Crystal; Symmetry; Functional; Density [g/cm³]; Energy above competing phases [meV/atom]; Cohesive energy [eV/atom]; States at Fermi level [per eV per atom]
BaRh3In2; P6/mmm; r2SCAN; 8.90; -20; 4.29; 0.52
Mn2Pt2Al intermetallic; #139; r2SCAN; 12.00; 59; 5.02; 0.32